| Compound | Symmetry | System | Theory | Remark | Result |
|---|---|---|---|---|---|
| gaseous Mo(NH3) | - | name: amminemolybdenum | binary-encounter-Bethe (BEB) theory on G0W0 levels//ωB97X-D3(BJ) | not checked against measurements; a ground state's spin is unsure | total electron-impact ionization cross section at the peak 12.0 Å²; electron energy at the ionization cross section maximum 58 eV |
| amorphous InGaZnO_x (In/Ga/Zn molar ratio 2/3/1) | - | O atom (bonded to 1 In and 2 Ga; 2.76 Å from the defect) at an O vacancy holding one H (charge +1; as H on metal; the missing O was bonded to 2 Ga and 1 Zn; nearest metals Ga at 1.7 Å, Zn at 2.2 Å, Ga at 2.2 Å, Zn at 2.8 Å and Ga at 3.2 Å) | DFT (r2SCAN) | such values missed their lab check; a learned potential made the glass; includes a lasting rearrangement of the glass | ¹⁷O C_Q 4.87 MHz; quadrupolar asymmetry 0.24 |
| β-Ga2O3:I (C2/m) with [I] = 3.2×10²¹ cm⁻³ (5.56% of the O sites) | - | periodic array of neutral dopants, site beside 3 Ga (1 of them tetrahedral), at the undoped r2SCAN lattice, no spin-orbit coupling | HSE06 on r2SCAN geometries | not checked against measurements | Fermi level relative to the conduction band minimum in the rigid-band model of the undoped host with the same number of electrons 1.933 eV; density of states at EF with the host bands unperturbed and EF shifted to give the same electron concentration 3.4e+21 per eV per cm³ |
| hydroxylated (111) surface of bixbyite-type In2O3, bearing 3.4 bridging OH groups per square nanometre | - | reaction O-InCl2* + H2O → O-InCl(OH)* + HCl (co-reactant's ligand exchange; following O-H* + InCl3 → O-InCl2* + HCl; the grafted In is bonded to one O and one OH of the surface), 1.78 nm² cell | r2SCAN+rVV10 | the saddle may be that of another motion | transition-state interatomic distance of the H–Cl bond made in the reaction 1.29 Å; transition-state interatomic distance of the In–O bond made in the reaction 2.04 Å; transition-state interatomic distance of the O–H bond broken in the reaction 2.57 Å; transition-state interatomic distance of the In–Cl bond broken in the reaction 4.20 Å; lower bound on the imaginary frequency of the transition state 292 cm⁻¹ |
| tetragonal (P42/nmc) Hf0.5Zr0.5O2 with Al on 3.12% of the cation sites, Gd on 3.12% of the cation sites and compensating vacancies on 1.56% of the O sites | - | stress-free, one quasi-random Hf15Zr15AlGdO63 cell | hybrid DFT (HSE06) | the same calculation in r2SCAN+rVV10 missed its lab check; the tetragonal cell is distorted, and is tetragonal only on average; functionals disagree widely | direction-averaged clamped-strain static permittivity 51.1; smallest principal value of εr^S (static) 19.4; middle principal static relative permittivity at fixed strain 40.3; largest principal static dielectric constant at fixed strain 93.5 |
| substitutional W on the Ni site at the NiAl(110)/Ru(0001) coincidence interface | - | one solute atom per 0.93 nm², matched at 8:15 surface cells, rotated by 30°, Ru strained by -0.2% and -2.2% | DFT (r2SCAN) | not checked against measurements; an idealized interface, with no sites tried inside the Ru; the conductor would break within itself first | surface segregation energy of the solute from a substitutional site in bulk NiAl to the Ru fracture surface, negative when segregation is favorable 0.20 eV |
| cubic BN | - | Ni substitutional on B, charge -1, spin 1, about Cs symmetry, nucleus: B with 4 N at 1.49 to 1.59 Å, 2.56 Å from the atom with the most spin | r2SCAN on HSE06 geometries | - | ¹¹B nuclear quadrupole coupling eQV_zz/h -0.64 MHz; net unpaired spin inside the atomic Voronoi polyhedron 0.006 electrons |
| monoclinic HfO2 | - | pair made of a Lu substitutional on Hf and an O-site vacancy, charge 0, spin 1/2, on the O site with 3 Hf at a mean 2.08 Å, about C1 symmetry, nucleus: O with 2 Hf at 2.02 to 2.04 Å and 1 Lu at 2.21 Å, 3.67 Å from the atom with the most spin | r2SCAN on HSE06 geometries | - | ¹⁷O quadrupolar coupling constant CQ 1.20 MHz; net unpaired spin inside the atomic Voronoi polyhedron 0.032 electrons |
| substrate-free Hf0.5Zr0.5O2 film 6 cation layers thick, cut parallel to the (001) plane of the monoclinic P21/c crystal | - | Hf and Zr in alternate planes, 2×1 cell, bare, doped with 1 Ge for Hf per 53 Å² cell, dopants in the second cation layer at the face with the lower vacuum level before doping | one-shot HSE06 on r2SCAN+rVV10 orbitals and geometries | the same calculation in r2SCAN+rVV10 missed its lab check | E_seg(Ge) vs. slab center, negative means segregation is favored -0.114 eV per Ge |
| NbB2 | P6/mmm | Ag migration by the interstitial mechanism | DFT (r2SCAN) | not checked against measurements; the ideal crystal is unstable in this method | activation energy for migration within the (001) plane 3.93 eV; upper-bound activation energy for migration in three dimensions 4.00 eV; transition-state solution energy of Ag, highest saddle, vs. elemental bulk Ag 13.40 eV; E_int − E_min, with E_int for the true interstitial and E_min for the lowest-energy form, on a host site 3.83 eV; interstitial migration energy Em along a path that never takes a substitutional site 0.10 eV |
| Nb-doped HfS2 (P3̅m1), 11.1% Nb_Hf, 1.7×10²¹ cm⁻³ | - | bulk layered crystal, periodic array of neutral dopants, at the undoped r2SCAN+rVV10 lattice, no spin-orbit coupling | TASK on r2SCAN+rVV10 geometries | not checked against measurements; its carriers are neither clearly free nor bound | computed mean energy of the second-lowest majority-spin Nb d gap level relative to the VBM 1.61 eV; computed bottom of the second-lowest majority-spin Nb d level in the gap (above the valence band edge) 1.39 eV; computed top of the second-lowest majority-spin Nb d level in the gap (above the valence band edge) 1.67 eV; occupation of the second-lowest majority-spin Nb d level in the band gap 0.0 %; share on Nb of the second-lowest majority-spin Nb d level in the gap 63 % |
| GaN | - | Ni substitutional on Ga, charge -1, 2 unpaired electrons | hybrid DFT (HSE06) | from a small supercell, whose images affect the defect strongly | Ni-N bond length (2 nearest N atoms) 2.00 Å; Ni–N stretching force constant for the 2 nearest N neighbors 6.4 eV/Å²; 3rd shortest Ni–N interatomic distance 2.02 Å; Ni–N bond-stretching force constant k (3rd closest N atom) 4.4 eV/Å²; distance between Ni and its 4th closest N neighbour 2.02 Å; bond-stretching force constant k between Ni and its 4th closest N atom 5.8 eV/Å² |